Computed values

Crystal, Space group, Method, Remark, Result
Bi2Sr3O4Te2, "R-3m, rhombohedral", rVV10, -, bulk modulus 50 GPa
SnHgCuNaSSe3, "P1, triclinic", PET-MAD-S 1.6 (machine-learned potential), -, shear modulus (Hill average) 13.63 GPa; Young's modulus (Hill average) 37.10 GPa; highest zone-centre vibration of the computed cell 310.1 cm⁻¹; energy of mixing from Na2HgSnSSe3 and Cu2HgSnSSe3 in the Cm structure 10.36 meV/atom; Poisson's ratio (Hill average) 0.361; longitudinal speed of sound in a polycrystal 3.443 km/s
Ti2MgSrO6, "Fm-3m, cubic", DFT-HSE06, doubtful: it includes the strain energy of another functional's geometry, energy of mixing from SrTiO3 and MgTiO3 in the Pm-3m structure 9.134 meV/atom
In3Ru2Sc3, "P-62m, hexagonal", r2SCAN+D3(BJ)+SOC, -, energy of formation -0.51 eV/atom